Simulation summary

Crystal; Space group; System; Functional; Result
Nb2CN; Imma; -; GGA-PBE; formation enthalpy -0.83 eV atom⁻¹
TiVSi4; Amm2; -1.5% uniaxial strain along [001]; GGA-PBE; "lattice constant a 3.585 Å; b 3.503 Å; length of lattice vector c 13.06 Å; theoretical density 4.274 g/cm3; average nearest-neighbor distance ⟨dNN⟩ 2.492 Å; d_min(Si–first shell) 2.403 Å"